Simulation summary

Q: What does r²SCAN give for Al3GaTlAs5 (space group Imm2, No. 44)?
A: The hole eff. mass (directional harmonic avg.) is 0.172 m_e.

Q: What does HISS give for ScSrF5 (space group P-1, No. 2) (keeping the SrAuF5 lattice)?
A: The theoretical direct band gap is 7.241 eV.

Q: What does optB88-vdW give for Al3NiRu2 (space group P-3m1, No. 164) (pressurized to 7.5 GPa)?
A: The min. optical phonon freq. at Γ (imag. as negative) is 189.7 cm-1.

Q: What does MACE-MPA-0 (machine-learned potential) give for ZnRh2Co (space group Cmmm, No. 65) (keeping the IrRh2Zn lattice)?
A: The min. optical phonon freq. at Γ (imag. as negative) is 55.83 cm-1.

Q: What does LAK give for InHg2AgTe2Se2 (space group Fmm2, No. 42) (remark: doubtful: it includes the strain energy of another functional's geometry)?
A: The formation energy from the elements is -0.26 eV atom⁻¹.

Q: What does HISS give for Mo2NbC2N (space group Amm2, No. 38)?
A: The min. optical phonon freq. at Γ (imag. as negative) is 267.3 cm-1.

Task: estimate the GGA-PBEsol result for Pb2Si3Ge5 (space group R3m).
Answer: B_0 58 GPa

Task: estimate the GGA-PBEsol result for CrMoTi2 (space group Fm-3m, No. 225) (remark: not the ground state).
Answer: formation energy from the elements 0.04 eV atom⁻¹

Q: What does r²SCAN+D3(BJ) give for Ba2SbAsO7 (space group Imma)?
A: The hole eff. mass (directional harmonic avg.) is 1.439 m_e.

Q: What does r²SCAN give for RbKPdCl4 (space group Pmmm)?
A: The maximum phonon frequency at Γ (simulation cell) is 321.1 cm-1.

Task: estimate the MS0 result for GaBNAs (space group P-6m2, No. 187).
Answer: hole eff. mass (directional harmonic avg.) 0.192 m_e

Q: What does SevenNet-l3i5 (machine-learned potential) give for GaIn2NAs2 (space group P3m1, No. 156)?
A: The G_H is 21.66 GPa, the VRH Young's modulus is 57.36 GPa, the C11 is 77.72 GPa, the C12 is 36.31 GPa, the C13 is 36.77 GPa and the C33 is 124.5 GPa.